Simulation summary

At the r2SCAN+U level, Cs7Cu6F19 (P21/c) shows a magnetic moment of 0.00 μB per atom.
According to r2SCAN, Fe$_2$Rh$_4$InAl (P4/mmm, tetragonal) has a magnetic moment of 1.12 μB per atom.
According to r2SCAN, BaMnSi$_2$S$_6$ (C2/c, monoclinic) has a magnetic moment of 0.00 μB per atom.
At the r2SCAN level, K$_2$NaThF$_8$ (Pmmm, orthorhombic) shows a magnetic moment of 0.08 μB per atom.
At the r2SCAN level, Na$_2$AmO$_2$(BO$_3$) (Cmcm, orthorhombic) shows a magnetic moment of 0.00 μB per atom.
At the r2SCAN level, MnFeSi (P$\bar{6}$2m, hexagonal) shows a magnetic moment of 1.66 μB per atom.
At the r2SCAN level, EuGdAlO$_4$ (I4mm, tetragonal) shows a magnetic moment of 0.00 μB per atom.
According to r2SCAN, La3AlGe2 (Pnma) has a magnetic moment of 0.00 μB per atom.
At the r2SCAN level, FeIr$_3$ (Imm2, orthorhombic) shows a magnetic moment of 0.00 μB per atom.
At the r2SCAN+rVV10 level, Sr2MnAlSe5 (Cmc21) shows a magnetic moment of 0.44 μB per atom.
At the r2SCAN level, LaMn$_2$As$_2$ (I4/mmm, tetragonal) shows a magnetic moment of 0.00 μB per atom.
At the r2SCAN+U level, CrNpMoO$_6$ (P$\bar{3}$1c, trigonal) shows a magnetic moment of 0.78 μB per atom.
At the r2SCAN+rVV10 level, Ag$_5$In$_2$Cl$_{12}$ (C2/m, monoclinic) shows a magnetic moment of 0.00 μB per atom.
At the r2SCAN level, TaNb$_2$Co$_9$ (R$\bar{3}$m, rhombohedral) shows a magnetic moment of 0.46 μB per atom.
According to r2SCAN, MnNiPtIn (F$\bar{4}$3m, cubic) has a magnetic moment of 1.18 μB per atom.
According to r2SCAN+U+rVV10, Ra$_2$VCl$_6$ (P2$_1$/c, monoclinic) has a magnetic moment of 0.00 μB per atom.
At the r2SCAN level, Mn$_7$Al$_{12}$ (P$\bar{1}$, triclinic) shows a magnetic moment of 0.00 μB per atom.
At the r2SCAN+rVV10 level, Sr2MnAlTe5 (Cmc21) shows a magnetic moment of 0.44 μB per atom.
At the r2SCAN+U level, Ca$_2$CeNbO$_6$ (Pc, monoclinic) shows a magnetic moment of 0.10 μB per atom.
According to r2SCAN, Fe$_2$TiGe (P4/mmm, tetragonal) has a magnetic moment of 1.08 μB per atom.
At the r2SCAN level, CaFeCuC (P4/nmm, tetragonal) shows a magnetic moment of 0.00 μB per atom.
At the r2SCAN level, LaSc$_3$Zn$_2$ (P4/mmm, tetragonal) shows a magnetic moment of 0.00 μB per atom.
At the r2SCAN level, TiMo$_4$Cr (C2/m, monoclinic) shows a magnetic moment of 0.00 μB per atom.
According to r2SCAN+rVV10, Rb2TlNpBr6 (P21/c) has a magnetic moment of 0.40 μB per atom.
According to r2SCAN, Fe$_3$CoP$_4$ (Pm, monoclinic) has a magnetic moment of 0.07 μB per atom.
At the r2SCAN+U+rVV10 level, MnHClF$_2$ (P2$_1$/m, monoclinic) shows a magnetic moment of 0.00 μB per atom.
At the r2SCAN+U level, Mn$_2$VF$_8$ (I$\bar{4}$2m, tetragonal) shows a magnetic moment of 1.00 μB per atom.
At the r2SCAN+U level, BaV$_2$F$_6$ (P$\bar{3}$1m, trigonal) shows a magnetic moment of 0.00 μB per atom.
At the r2SCAN+U+rVV10 level, K$_2$AgVCl$_6$ (C2/m, monoclinic) shows a magnetic moment of 0.00 μB per atom.
According to r2SCAN, La4CoInSn (Cmcm) has a magnetic moment of 0.00 μB per atom.
At the r2SCAN level, HfCoRhGa (F$\bar{4}$3m, cubic) shows a magnetic moment of 0.00 μB per atom.
At the r2SCAN+U level, CaW$_3$O$_9$ (P2$_1$/m, monoclinic) shows a magnetic moment of 0.15 μB per atom.